Calculated properties

HSE06@PBE run on cubic AlF3, initial space group: Pm-3m finished: computed band gap = 9.8 eV [experiment: AlF3 (R-3c): band gap 11.0 eV (approximate value)]